[a mean-field microkinetic model on rev-vdW-DF2 (worse than guessing on published processes)] Pt thermal ALD on Pt(111) with PtF6 as the precursor and CH3CH(CH3)OH as the co-reactant, doses: 10 Pa for 2 s then 100 Pa for 10 s, with 5 s purges (remark: this model missed its lab check; no growth of Pt; that may be false, as this functional puts deposition too far uphill): net Pt growth per cycle (200 °C) = 0.00 atoms/nm²